First-principles data

| Formula | Symmetry | System | Theory | Result |
|---|---|---|---|---|
| PbBr4 | C2/c | external pressure of 8 GPa | HSE06+D3 | calculated smallest direct gap 1.782 eV; hole mass (harmonic mean over directions) 0.506 m_e |
| GaIn5N4Sb2 | Pmm2 | - | HSE | calculated band gap 0.0 eV |